Li2MgMnF6 [R3, No. 146], point defect Pb_Li (site 1 of 2), sublattice concentration 1/8; r2SCAN+rVV10; M_tot per cell 19 Bohr magnetons; highest spin moment of any atom 4.396 Bohr magnetons
Hf2TiCrN4 [I-4m2], W substituting for Cr, 1 in 4; HSE06 (remark: doubtful); M_tot per cell 9.081 Bohr magnetons
ordered LaTa0.5Nb0.5O4 [P2, No. 3], point defect Zr_La (site 1 of 2), sublattice concentration 1/4; GAM; M_tot per cell 1 Bohr magnetons; highest spin moment of any atom 0.595 Bohr magnetons
AgAlSSe [I212121], Zn substituting for Al, 1 in 8; DD-RSH-CAM (remark: doubtful); M_tot per cell 0.500 Bohr magnetons; highest spin moment of any atom 0.137 Bohr magnetons
scandium oxide chloride, point defect Te_Cl in a sheet, sublattice concentration 1/8; r²SCAN; M_tot per cell 1 Bohr magnetons; highest spin moment of any atom 0.606 Bohr magnetons
SnC2N2S2 [P-1], As substituting for S (site 1 of 2), 1 in 8; LDA; M_tot per cell 0.999 Bohr magnetons; highest spin moment of any atom 0.282 Bohr magnetons
SnWMoS6, neutral S vacancy (next to 1 Mo and 2 Sn) in a sheet, 27-atom cell; PBEsol (remark: doubtful: the moment doesn't fit the electron count, so bands are partly filled on this k-mesh); M_tot per cell 0.500 Bohr magnetons; highest spin moment of any atom 0.232 Bohr magnetons
Mg3Zn3S2Te4 [P1, No. 1], point defect Bi_Mg (next to 2 S and 2 Te), sublattice concentration 1/9; r²SCAN; M_tot per cell 1 Bohr magnetons; highest spin moment of any atom 0.307 Bohr magnetons
Hf4FeIr3 [I4/mmm, No. 139], neutral point defect Ir_Hf, 32-atom simulation cell; PBEsol (remark: doubtful); M_tot per cell 5.62 Bohr magnetons
ScNi2AsO6 [R3, No. 146], neutral point defect V_Ni (site 1 of 2), 40-atom simulation cell; GAM; M_tot per cell 3.999 Bohr magnetons; highest spin moment of any atom 1.474 Bohr magnetons
divanadium pentoxide [Cc, No. 9], neutral point defect Vac_O (site 5 of 5), 28-atom simulation cell; PBEsol+U; M_tot per cell 1.997 Bohr magnetons; highest spin moment of any atom 0.989 Bohr magnetons
LiNbFeSn [F-43m, No. 216], point defect Co_Fe, sublattice concentration 1/8; AM05 (remark: doubtful); M_tot per cell 0.301 Bohr magnetons; highest spin moment of any atom 0.093 Bohr magnetons
ordered Mg2.5Zn0.5N2 [Pmmn, No. 59], point defect C_N (6-fold site), sublattice concentration 1/16; LDA; M_tot per cell 1 Bohr magnetons; highest spin moment of any atom 0.616 Bohr magnetons
Y4AlSiNO8 [P21/c, No. 14], point defect S_N, sublattice concentration 1/4; r²SCAN; M_tot per cell 1 Bohr magnetons; highest spin moment of any atom 0.065 Bohr magnetons
ordered InTe0.25Se0.5S0.25 [Pm, No. 6], point defect Pb_In (site 4 of 8), sublattice concentration 1/16; rVV10 (remark: doubtful: the moment doesn't fit the electron count, so bands are partly filled on this k-mesh); M_tot per cell 0.630 Bohr magnetons; highest spin moment of any atom 0.071 Bohr magnetons
ordered In0.5Ga0.5P0.5As0.5 [P2, No. 3], neutral point defect V_P (site 1 of 2), 24-atom simulation cell; PBEsol (remark: doubtful); M_tot per cell 0.333 Bohr magnetons; highest spin moment of any atom 0.045 Bohr magnetons
NaY3SiS7 [P63], neutral Na interstitial, 24-atom cell; HLE17; M_tot per cell 1.007 Bohr magnetons; highest spin moment of any atom 0.393 Bohr magnetons
Mn2Cr3AlSe8 [R-3m], I substituting for Se (next to 3 Cr and 1 Mn), 1 in 16; vdW-DF-cx (remark: doubtful: the moment doesn't fit the electron count, so bands are partly filled on this k-mesh); M_tot per cell 38.84 Bohr magnetons; highest spin moment of any atom 4.533 Bohr magnetons
chalcopyrite silver thioaluminate [I-42d, No. 122], point defect Pt_Ag, sublattice concentration 1/8; PBEsol; M_tot per cell 1 Bohr magnetons; highest spin moment of any atom 0.430 Bohr magnetons
NaFeAlH6 [P312], neutral O interstitial, 72-atom cell; mTASK; M_tot per cell 2.001 Bohr magnetons
K2MnCl4Br2 [I4/mmm, No. 139], point defect In_Mn, sublattice concentration 1/4; PBEsol (remark: doubtful: the moment doesn't fit the electron count, so bands are partly filled on this k-mesh); M_tot per cell 9.32 Bohr magnetons; highest spin moment of any atom 2.820 Bohr magnetons
Ga6P5Sb [P3m1, No. 156], neutral point defect V_Ga (site 5 of 6), 48-atom simulation cell; r²SCAN (remark: doubtful: the moment doesn't fit the electron count, so bands are partly filled on this k-mesh); M_tot per cell 0.556 Bohr magnetons; highest spin moment of any atom 0.051 Bohr magnetons
Ba2V3O9 [P21], P substituting for V (site 1 of 3), 1 in 6; MGGAC; M_tot per cell 1.986 Bohr magnetons; highest spin moment of any atom 1.019 Bohr magnetons
GaBAs2 [P3m1, No. 156], neutral point defect V_As (next to 1 B and 3 Ga), 36-atom simulation cell; PBEsol+SOC (remark: doubtful); M_tot per cell 0.247 Bohr magnetons; highest spin moment of any atom 0.099 Bohr magnetons; highest atom-resolved orbital moment mL in absolute value 0.000 Bohr magnetons
cubic Laves phase PuAl2, neutral point defect V_Al, 24-atom simulation cell; PBEsol (remark: doubtful); M_tot per cell 0.000 Bohr magnetons; highest spin moment of any atom 4.596 Bohr magnetons
pyrite-type GeN2 [Pa-3], Re substituting for Ge, 1 in 8; PBEsol (remark: doubtful: the moment doesn't fit the electron count, so bands are partly filled on this k-mesh); M_tot per cell 1.873 Bohr magnetons; highest spin moment of any atom 0.959 Bohr magnetons
γ-tungstia, point defect As_W (site 2 of 2), sublattice concentration 1/8; DD-r2SCANH (remark: doubtful); M_tot per cell 0.500 Bohr magnetons; highest spin moment of any atom 0.101 Bohr magnetons
ordered Mg0.25Cd0.75Te [P-43m, No. 215], point defect Cu_Cd, sublattice concentration 1/12; r²SCAN (remark: doubtful); M_tot per cell 0.998 Bohr magnetons; highest spin moment of any atom 0.202 Bohr magnetons
Sr3Ga3Si2SbO14 [P321, No. 150], point defect Pb_Ga, sublattice concentration 1/6; PBEsol; M_tot per cell 1 Bohr magnetons; highest spin moment of any atom 0.174 Bohr magnetons
aluminum orthoniobate [C2/c, No. 15], neutral point defect H_i, 24-atom simulation cell; PBEsol; M_tot per cell 1 Bohr magnetons
PtBr2I2 [C2/m, No. 12], point defect Te_Br, sublattice concentration 1/10; r2SCAN+D3(BJ); M_tot per cell 1 Bohr magnetons; highest spin moment of any atom 0.501 Bohr magnetons
CsNa2As [Pmmn, No. 59], neutral point defect V_As, 32-atom simulation cell; r2SCAN+D3(BJ); M_tot per cell 1 Bohr magnetons; highest spin moment of any atom 0.050 Bohr magnetons